* Al(CH₃)₂Cl₂* + Ti(CH₃)Cl₂* → Ti(CH₃)₂Cl₂* + Al(CH₃)Cl₂* on Al₃Ti(110) (Al termination): optB88-vdW//rev-vdW-DF2 (remark: the same calculation in rev-vdW-DF2 missed its lab check; close to its periodic image, so may depend on the cell's size; only an estimate, as no saddle converged) activation barrier from the separately adsorbed reactants 0.73 eV
* the reaction Ti(CH3CH(CH3)O)3(NH2)* + H* → Ti(CH3CH(CH3)O)2(NH2)* + CH3CH(CH3)OH* on N/Ti-terminated TiN(100): optB88-vdW//rev-vdW-DF2 (remark: the same calculation in rev-vdW-DF2 missed its lab check; the saddle is only one stage's, and another may be higher; DFT didn't follow the whole path) activation barrier from the separately adsorbed reactants 1.98 eV
* reaction C₂H₅* + O* → CH₃CH* + OH* on the Mo(110) surface: r2SCAN+rVV10//rev-vdW-DF2 (remark: the same calculation in rev-vdW-DF2 missed its lab check) activation barrier from the separately adsorbed reactants 1.41 eV
* reaction Ru(EtCp)(dmpd)* + O* → Ru(EtCp)* + CH3C(CH2)CHC(CH2)(CH3)O* on Ru(10-15), dmpd: 2,4-dimethylpentadienyl: r2SCAN+rVV10//rev-vdW-DF2 (remark: the same calculation in rev-vdW-DF2 missed its lab check; the saddle is only one stage's, and another may be higher; a lower path, on which other bonds change too, may exist; the barrier may be far too high, as the path may not begin at the reactant's lowest pose; DFT didn't follow the whole path) activation barrier from the separately adsorbed reactants 3.58 eV